Crystal  Symmetry  Functional  Result
hexagonal Li2O2  P63/mmc  r²SCAN, without spin-orbit coupling, over all directions  conduction-band effective mass 0.94 m_e
GaCuMn  Imma, no. 74  r²SCAN  elastic shear modulus 78 GPa; tensile modulus 189 GPa
NbTl3O4  P63, no. 173  HSE06  calculated Eg^dir 3.94 eV
Fe3NaO5  Pnnm, no. 58  r²SCAN+U  atomic volume 10.8 Å³/atom